Computed values

## single missing O atom in a stack of monoclinic ZrO2(010) between two TiN(001) electrodes with 5.5 further O atoms per nm², interface 1, m-ZrO2 side, 6.7 Å from the electrode's surface plane, site bonded to 3 Zr, 9.2×10¹³ /cm²
LAK results
remark: one site in one model
charge state adopted at the electrode's Fermi energy: 2 e
defect-to-electrode electron transfer (Bader charge analysis): 0.77

## O interstitial in a TiN(001)/amorphous HfO2/TiN(001) stack with 5.2 additional O per nm², interface 2, 9.4 Å from the electrode's outer plane, in the amorphous HfO2 film, 8.6×10¹³ /cm²
LAK results
remark: one site in one model
charge state adopted at the electrode's Fermi energy: -2 e
defect-to-electrode electron transfer (Bader charge analysis): -0.64
Bader charge of the O atom: -1.36 e

## C-for-O substitutional defect in an m-HfO2(010) MIM capacitor (Mo(110) electrodes, excess O of 5.6 × 10¹⁴ atoms/cm²), interface 1, m-HfO2 side, 10.0 Å from the electrode's surface plane, site bonded to 3 Hf, 9.4×10¹³ /cm²
HSE06 results
remark: one site in one model
charge state adopted at the electrode's Fermi energy: -2 e
defect-to-electrode electron transfer (Bader charge analysis): -0.83
closest-neighbor bond length of the C atom, to Hf: 2 angstrom
Bader charge of the C atom: -1.85 e

## Al on Hf's site in a stack of amorphous HfO2 between Ti3AlC(001) electrodes, 7-fold O-coordinated site in a-HfO2, 9.1 Å from the electrode's outermost plane at interface 2, 7.2×10¹³ cm⁻²
LAK results
remark: one site in one model
charge state adopted at the electrode's Fermi energy: -1 e
defect-to-electrode electron transfer (Bader charge analysis): -0.15
Bader charge of the Al atom: 2.60 e

## O vacancy in an W(110)-electrode stack of (010) m-HfO2 holding 5.6 more O per nm², interface 2, m-HfO2 side, 9.1 Å from the electrode's surface plane, site bonded to 3 Hf, 9.4×10¹³ /cm²
HSE06 results
remark: one site in one model; another charge is nearly as low
charge state adopted at the electrode's Fermi energy: 1 e
defect-to-electrode electron transfer (Bader charge analysis): 0.40
shortest distance between Hf atoms across the vacancy: 3.46 angstrom

## H substituting for O in a stack of amorphous SiO2 sandwiched between Mo(110) electrodes, with 1.8 nm⁻² of excess O, 2-fold Si-coordinated site in a-SiO2, 9.2 Å from the electrode's outermost plane at interface 1, 8.9×10¹³ cm⁻²
LAK results
remark: one site in one model
charge state adopted at the electrode's Fermi energy: 0.00 e
defect-to-electrode electron transfer (Bader charge analysis): -0.03
Bader charge of the H atom: -0.72 e

## V_O in a TaN(001)/m-HfO2(001)/TaN(001) stack, interface 1, m-HfO2 side, 7.6 Å from the electrode's surface plane, site bonded to 3 Hf, 7.5×10¹³ /cm²
LAK results
remark: one site in one model
charge state adopted at the electrode's Fermi energy: 0.00 e

## Mo on Al's site in a stack of amorphous Al2O3 between Mo(110) electrodes, 4-fold O-coordinated site in a-Al2O3, 9.0 Å from the electrode's outermost plane at interface 1, 8.9×10¹³ cm⁻²
HSE06 results
remark: one site in one model; another charge is nearly as low
charge state adopted at the electrode's Fermi energy: 1 e
defect-to-electrode electron transfer (Bader charge analysis): 0.33
closest-neighbor bond length of the Mo atom, to O: 1.81 angstrom
Bader charge of the Mo atom: 2.27 e